[LAK on r2SCAN geometries] amorphous InGaZnO_x (In/Ga/Zn molar ratio 2/1/2), O atom (bonded to 2 In and 1 Zn; 2.82 Å from the defect) at interstitial H (charge -1; as a hydroxyl; nearest metals In at 2.6 Å, Zn at 2.6 Å, Zn at 2.6 Å, In at 2.7 Å and In at 2.8 Å) (remark: such values missed their lab check; a learned potential made the glass; it may ionize in a larger cell; metals trap two of the electrons, and in HSE06 such forms are almost never as stable as charge +1): ¹⁷O QCC (C_Q) = 4.76 MHz
[r²SCAN] wurtzite AlN (P63mc), Be on Al's site next to C on N's site, in its lowest form at each charge (remark: the pair may not be bound; not checked against measurements): minimum principal component of the elastic dipole tensor, charge state -2, Fermi level at the valence band maximum (positive for expansion) = -12.1 eV, second-largest principal value of the elastic dipole tensor Pij at q = -2 with the Fermi level at the valence band edge (positive sign for expansion) = 9.1 eV, largest elastic dipole eigenvalue at charge -2, Fermi energy at the valence-band maximum (positive if the lattice expands) = 9.4 eV
[GGA-PBEsol] amorphous InGaZnO4 with a surface OH density of 6.9 nm⁻², band of the Al-O stretch of O bonded to Al, Ga and In (mixed with the In-O stretch of O bonded to Al, Ga and In; one mode per cell) at the reacting site after the step O-AlMe(OiPr)* + H2O → O-Al(OH)(OiPr)* + CH4 (earlier: AlMe2(OiPr) monomer binds at O-H and loses Me as CH4), 1.2 nm² per periodic cell (remark: such values missed their lab check in r2SCAN+rVV10; one small patch, and a learned potential made the glass; the product may have lower forms): ν̃_harm = 726 1/cm
[a mean-field microkinetic model on rev-vdW-DF2 (worse than guessing on published processes)] thermal ALD cycle PtF6 / purge / H2 / purge for Pt on Pt(111), doses: 10 Pa for 2 s then 100 Pa for 10 s, with 5 s purges (remark: this model missed its lab check; no growth of Pt; that may be false, as this functional puts deposition too far uphill): net per-cycle Pt growth at 200 °C = 0.00 atoms/nm², net per-cycle Pt growth at 300 °C = 0.00 atoms/nm²
[PBEsol ΔSCF on r2SCAN+rVV10 geometries] clean wurtzite ZnO(10-10), surface Zn atom (bonded to 3 O, and to Cl of the adsorbate; level with the adsorbate-free surface's top heavy atom; one of 2 alike) beside intact adsorbed HfCl4, adsorbed at a surface density of 0.75 × 10¹⁴ per cm² (remark: its lab check passed, but had no case like this; its calibration, in a metal, may not carry over): Zn 2p3/2 binding energy (referenced to the vacuum level of the adsorbate-free surface, calibrated to one measured line) = 1026.36 eV
[GGA-PBEsol] nickel monosilicide (Pnma, no. 62), random substitution of nickel by palladium, c = 3.1/100 per lattice site, or 6% relative to Ni sites only: minimum interatomic distance r_min for Pd-Pd pairs = 2.73 Å, shortest Pd–Ni distance = 2.66 Å, shortest Pd–Si distance = 2.33 Å, minimum interatomic distance r_min for Ni-Ni pairs = 2.59 Å, shortest Ni–Si distance = 2.20 Å, minimum interatomic distance r_min for Si-Si pairs = 2.54 Å
[one-shot HSE06 on r2SCAN+rVV10 orbitals and geometries] free-standing (101)-oriented anatase TiO2 film (I41/amd, 6 cation layers thick), 2×1, no adsorbates, 1 Ba_Ti + 1 V_O / 39 Å², dopants in the outermost cation layer (remark: not checked against measurements; the k-mesh can miss a band edge): ionisation energy I for the face near the dopant sites = 5.86 eV, ionisation potential of the surface furthest from the dopants = 8.37 eV
[r2SCAN+rVV10] monoclinic (P21/c) Hf0.5Zr0.5O2 with Tm on 6.25% of the cation sites and compensating vacancies on 1.56% of the O sites, stress-free, one quasi-random Hf15Zr15Tm2O63 cell: mean atomic charge of Tm from Bader analysis = 2.21 e, mean atomic charge of Hf from Bader analysis = 2.72 e, mean atomic charge of Zr from Bader analysis = 2.68 e, mean atomic charge of O from Bader analysis = -1.35 e
[transition-state theory with Eckart tunneling on PW6B95-D3(BJ)//ωB97X-D3(BJ)] gas-phase ligand exchange AlH(CH3)2 + Si(CH3)3(N(CH3)2) → Al(N(CH3)2)(CH3)2 + SiH(CH3)3 (remark: not checked against measurements; overstated, as the saddle lies below the reactants): log10(k∞/cm³ molecule⁻¹ s⁻¹) at 100 °C = -14.8, log10(k∞/cm³ molecule⁻¹ s⁻¹) at 200 °C = -15.2, log10(k∞/cm³ molecule⁻¹ s⁻¹) at 300 °C = -15.4, log10(k∞/cm³ molecule⁻¹ s⁻¹) at 400 °C = -15.5
[r2SCAN+rVV10 on rev-vdW-DF2 geometries] pristine Ni(111), ordered monolayer of the phosphonic acid C11H26NO3P (R-PO(OH)2 → RPO3H* + ½ H2, R = 11-aminoundecyl), surface density 3.21 molecules per nm², 1 in each cell (remark: this kind of calculation missed its lab check; such changes were mostly too negative): ΔΦ = -1.46 eV
[r2SCAN+rVV10] acetylacetone (enol) adsorbed on fluorinated monoclinic ZrO2(001), with 7.5 bridging F per nm², coverage 0.93 per nm², intact: surface distortion energy = 0.28 eV, adsorbate strain energy (distortion/interaction analysis) = 0.09 eV, interaction term of the adsorption energy, with adsorbate and surface in their deformed geometries = -1.86 eV, nonlocal dispersion contribution to the adsorption energy = -0.45 eV
[r2SCAN+rVV10] short-circuited SrRuO3/PbTiO3/SrRuO3 (001) capacitor with a tetragonal P4mm film and RuO2-terminated electrodes, PbO-terminated film of 17 cation planes between cubic perovskite SrRuO3 electrodes strained to fit it, abrupt single-domain, a full La layer substituting the film's top terminal cations, P pointing toward the bottom electrode, counting from the top interface (remark: not checked against measurements): mean QTAIM charge of the cations in cation plane 13 = 1.43 e, mean QTAIM charge of the cations in cation plane 14 = 2.30 e, mean QTAIM charge of the cations in cation plane 15 = 1.43 e, mean QTAIM charge of the cations in cation plane 16 = 2.29 e, mean QTAIM charge of the cations in cation plane 17 = 1.42 e